When CSi3 in P3m1 (-0.5% (0001) biaxial strain) is calculated with PBEsol, the D(E) averaged from about 0.2 eV below to about 0.2 eV above EF is 0.204 states/eV per atom, the E(ε) − E(0) is 0.691 meV per atom and the average in-plane stress (σxx + σyy)/2 (tensile > 0) is -0.827 GPa.
We ran LDA on a sheet of ReTe2 and found that its D(E) averaged from about 0.2 eV below to about 0.2 eV above EF is 0.803 states/eV per atom.
When V2Ti2GeSi in P4mm (in the Hf2V2GeSi lattice) is calculated with PBE, the D(E) averaged from about 0.2 eV below to about 0.2 eV above EF is 0.654 states/eV per atom.
We ran PBEsol on thallium aluminum arsenide (TlAlAs2) in P4/mmm (under an applied pressure of 4.5 GPa) (remark: doubtful) and found that its D(E) averaged from about 0.2 eV below to about 0.2 eV above EF is 0.352 states/eV per atom.
When intermetallic IrCu in Cmmm (in the CoCu lattice) is calculated with vdW-DF-C09, the D(E) averaged from about 0.2 eV below to about 0.2 eV above EF is 0.874 states/eV per atom and the average Fermi velocity is 4.545 10⁵ m/s.
When intermetallic Au3Cu4 in Imm2 (+2% (001) biaxial strain) is calculated with PBEsol, the D(E) averaged from about 0.2 eV below to about 0.2 eV above EF is 0.290 states/eV per atom and the E(ε) − E(0) is 4.280 meV per atom.
We ran LDA on ordered In0.5Ga0.5O in R3m and found that its D(E) averaged from about 0.2 eV below to about 0.2 eV above EF is 0.120 states/eV per atom.
We ran PBE on intermetallic Li2AgAu in Fm-3m and found that its D(E) averaged from about 0.2 eV below to about 0.2 eV above EF is 0.265 states/eV per atom, its average Fermi velocity is 9.672 10⁵ m/s, its polycrystalline shear modulus in the Voigt-Reuss-Hill approximation is 15.15 GPa, its E_VRH is 41.33 GPa, its elastic tensor component C11 is 55.45 GPa and its elastic tensor component C12 is 48.00 GPa.